Computed values

r2SCAN + Kubo-Greenwood on PBEsol geometries gives W randomly substituted for Al in aluminium (Al) (space group Fm-3m, no. 225) (concentration of 2.9 per 100 host sites, no thermal vibrations, isotropic average) a residual resistivity ρ_0 of 20.8 μΩ-cm and a residual resistivity per unit defect concentration of 7.2 μΩ cm per % of sites.

LDA + Kubo-Greenwood on PBEsol geometries gives randomly placed Ge atoms on Ru sites in Ru (space group P63/mmc) (3.1 per 100 lattice sites, atoms at rest, averaged over directions) a residual resistivity ρ_0 of 23.3 μΩ-cm and a residual resistivity per unit defect concentration of 7.5 μΩ cm per % of sites.

PBEsol + Kubo-Greenwood gives Ni45Al30C25 (amorphous) (melt-quench model, fixed atomic positions) (remark: the same calculation in r2SCAN missed its lab check on glasses; some light atoms bonded to each other; not fully relaxed; a learned potential made the glass) a residual resistivity of 195 μΩ-cm.

r2SCAN + Kubo-Greenwood on PBEsol geometries predicts that Si randomly substituted for Al in scandium trialuminide (Al3Sc) (space group Pm-3m, no. 221) (Al-site fraction 8%, overall site fraction 5.8/100, no phonons, direction-averaged) has a residual resistivity ρ_0 of 11.6 μΩ-cm and a residual resistivity per unit defect concentration of 2.0 μΩ cm per % of sites.

PBEsol + Kubo-Greenwood predicts that Pd randomly substituted for Co in cobalt disilicide (CoSi2) (space group Fm-3m, no. 225) (Co-site fraction 36%, overall site fraction 12.1/100, no phonons, direction-averaged) (remark: the extrapolation to zero broadening is over 20% unsure) has a residual resistivity ρ_0 of 14.6 μΩ-cm and a residual resistivity per unit defect concentration of 1.2 μΩ cm per % of sites.

LDA + Kubo-Greenwood on PBEsol geometries predicts that Zr randomly substituted for Al in copper dialuminide (CuAl2) (space group I4/mcm, no. 140) (Al-site fraction 9%, overall site fraction 6.2/100, no phonons, direction-averaged) (remark: many defects may have changed form on relaxing; not fully relaxed) has a residual resistivity ρ_0 of 69.6 μΩ-cm and a residual resistivity per unit defect concentration of 11 μΩ cm per % of sites.

r2SCAN + Kubo-Greenwood on PBEsol geometries gives N randomly substituted for Ni in Ni2Al3 (space group P-3m1, no. 164) (Ni-site fraction 15%, overall site fraction 6.0/100, no phonons, direction-averaged) (remark: many defects may have changed form on relaxing) a residual resistivity ρ_0 of 124 μΩ-cm and a residual resistivity per unit defect concentration of 21 μΩ cm per % of sites.

r2SCAN + Kubo-Greenwood on PBEsol geometries gives Si randomly substituted for Ca in calcium monosilicide (CaSi) (space group Cmcm, no. 63) (Ca-site fraction 12%, overall site fraction 6.2/100, no phonons, direction-averaged) (remark: the true value may be far higher, owing to localization; the host has few or slow carriers, so it may be off severalfold; many defects may have changed form on relaxing) a residual resistivity ρ_0 of 330 μΩ-cm and a residual resistivity per unit defect concentration of 53 μΩ cm per % of sites.

LDA + Kubo-Greenwood on PBEsol geometries gives Ta randomly substituted for Zr in zirconium(III) nitride (ZrN) (space group Fm-3m, no. 225) (Zr-site fraction 24%, overall site fraction 12.0/100, no phonons, direction-averaged) (remark: spin-orbit coupling, which is left out, could raise it) a residual resistivity ρ_0 of 7.2 μΩ-cm and a residual resistivity per unit defect concentration of 0.60 μΩ cm per % of sites.

LDA + Kubo-Greenwood on PBEsol geometries gives Ru54Al36O10 (amorphous) (melt-quench model, fixed atomic positions) (remark: the same calculation in r2SCAN missed its lab check on glasses; its elements have begun to separate, so it may depend on the cell's size; a learned potential made the glass) a residual resistivity of 197 μΩ-cm.

LDA + Kubo-Greenwood on PBEsol geometries gives Cr randomly substituted for W in wolfram (W) (space group Im-3m, no. 229) (concentration of 6.0 per 100 host sites, no thermal vibrations, isotropic average) (remark: the extrapolation to zero broadening is over 20% unsure; spin-orbit coupling, which is left out, would probably raise it) a residual resistivity ρ_0 of 1.8 μΩ-cm and a residual resistivity per unit defect concentration of 0.30 μΩ cm per % of sites.

r2SCAN + Kubo-Greenwood on PBEsol geometries gives Ru45Ta30N25 (amorphous) (melt-quench model, fixed atomic positions) (remark: this method missed its lab check on glasses; a learned potential made the glass) a residual resistivity of 190 μΩ-cm.

r2SCAN + Kubo-Greenwood on PBEsol geometries gives W randomly substituted for Al in nickel monoaluminide (NiAl) (space group Pm-3m, no. 221) (Al-site fraction 6%, overall site fraction 2.8/100, no phonons, direction-averaged) a residual resistivity ρ_0 of 46.1 μΩ-cm and a residual resistivity per unit defect concentration of 16 μΩ cm per % of sites.

PBEsol + Kubo-Greenwood predicts that F randomly substituted for Ir in iridium (Ir) (space group Fm-3m, no. 225) (concentration of 2.9 per 100 host sites, no thermal vibrations, isotropic average) (remark: many defects may have changed form on relaxing; not fully relaxed) has a residual resistivity ρ_0 of 14.4 μΩ-cm and a residual resistivity per unit defect concentration of 5.0 μΩ cm per % of sites.

r2SCAN + Kubo-Greenwood on PBEsol geometries predicts that amorphous Ti72Al18O10 (melt-quenched, atoms at rest) (remark: this method missed its lab check on glasses; a learned potential made the glass) has a residual resistivity of 210 μΩ-cm.

PBEsol + Kubo-Greenwood predicts that randomly placed Os atoms on Al sites in OsAl (space group Pm-3m) (6.1 per 100 lattice sites, or 12% of the Al sites, begun with parallel moments, atoms at rest, averaged over directions, two spin channels in parallel) (remark: spin mixing could raise it; spin-orbit coupling, which is left out, would probably raise it; some moments ended antiparallel, which may not be the lowest order; relaxed without spin) has a residual resistivity ρ_0 of 49.3 μΩ-cm and a residual resistivity per unit defect concentration of 8.0 μΩ cm per % of sites.